Within r²SCAN, ZrPb5BaO8 (#71) is found to have an average electron effective mass of 0.25 m_e.
SeBr3 (#8) (fixed TeBr3 cell) was studied in PBEsol+D3 (remark: doubtful), where its average electron effective mass equals 2.12 m_e.
Within r²SCAN, a sheet of SnS2 is found to have an average electron effective mass of 0.38 m_e.
C3S8 (#2) was studied in HSEsol, where its average electron effective mass equals 1.87 m_e.
Within PBEsol, Mg2VO3 (Immm) (-2% uniaxial strain along [010]) is found to have an average electron effective mass of 0.41 m_e.
Within HSE06+D3(BJ), C5H6N2O5 (P-1) (+2.4% biaxial strain in the (001) plane, other dimensions held) is found to have an average electron effective mass of 5.50 m_e.
Within r²SCAN+rVV10, Sn3ZrSSe7 (Cm) (remark: doubtful: the gap is so narrow that the bands may be inverted) is found to have an average electron effective mass of 0.64 m_e.
Within PBEsol, Na6K3SbAs2O12 (#23) is found to have an average electron effective mass of 0.52 m_e.
Within r²SCAN, TaLaSn2O6 (#148) is found to have an average electron effective mass of 0.50 m_e.
Within PBEsol, Mg4WTe3O16 (C2) (-3% biaxial strain in the (001) plane) is found to have an average electron effective mass of 0.51 m_e.
CdBa4O5 (#87) (fixed Ba4SrO5 cell) was studied in r²SCAN, where its average electron effective mass equals 0.41 m_e.
Zr2HfS6 (#12) was studied in GLLB-SC (remark: doubtful), where its average electron effective mass equals 0.71 m_e.